Computed values

crystal; functional; remark; fragmentation energy at 0 K [eV]
HOI⁻(g) → OH⁻(g) + I(g); ωB97M-V//ωB97X-D3(BJ); not checked against measurements; 1.84
the gas-phase dissociation Mg(CF3)2⁺ (rearranged) → Mg(CF3) + CF3⁺; ωB97M-V//ωB97X-D3(BJ); not checked against measurements; 2.34
gas-phase fragmentation of RuCl₄⁺ to Cl⁺ and neutral RuCl₃; ωB97M-V//ωB97X-D3(BJ); not checked against measurements; 5.54
gas-phase fragmentation reaction [As(SH)₃]⁺ → [SH]⁺ + As(SH)₂; ωB97M-V//ωB97X-D3(BJ); not checked against measurements; 4.06
the gas-phase dissociation Mo(MeCp)(CO)(NO)⁻ → Mo(MeCp)(CO) + NO⁻; ωB97M-V//ωB97X-D3(BJ); "not checked against measurements; a ground state's spin is unsure"; 4.37
gas-phase dissociation InH2(NEt2)⁺ → InH2 + NEt2⁺ (rearranged); ωB97M-V//ωB97X-D3(BJ); not checked against measurements; 0.62
gas-phase dissociation BBr3(SMe2)⁺ (in loosely held pieces) → BBr3 + Me2S⁺; ωB97M-V//ωB97X-D3(BJ); "not checked against measurements; DFT may falsely share the charge between the ion's pieces"; 0.45
gas-phase dissociation GeCl2(NMe2)2⁻ → GeCl2(NMe2) + NMe2⁻; ωB97M-V//ωB97X-D3(BJ); not checked against measurements; 3.45
SnH₂Cl₂⁻(g) → SnHCl₂(g) + H⁻(g); ωB97M-V//ωB97X-D3(BJ); not checked against measurements; 3.66
gas-phase dissociation SiCpMe3⁺ → SiCpMe2⁺ + CH3; ωB97M-V//ωB97X-D3(BJ); not checked against measurements; 1.64
the gas-phase dissociation AlMe(SiMe3)⁺ → AlMe⁺ + SiMe3; ωB97M-V//ωB97X-D3(BJ); not checked against measurements; 3.51
the gas-phase dissociation GaBr2I⁻ → GaBrI + Br⁻; ωB97M-V//ωB97X-D3(BJ); not checked against measurements; 2.21